Q: What does r2SCAN give for cubic ScHfAl4 (F-43m, #216)?
A: The states at Fermi level with spin-orbit coupling is 0.30 per eV per atom and the cohesive energy with spin-orbit coupling is 4.58 eV/atom.

Q: What does r2SCAN give for WMn4Al (F-43m)?
A: The states at Fermi level with spin-orbit coupling is 0.84 per eV per atom and the cohesive energy with spin-orbit coupling is 3.95 eV/atom.